1. La4GeTeS2 (P2/m): r2SCAN+rVV10 mean ε2 over 800–2500 nm (interband only, no Drude term) 8.8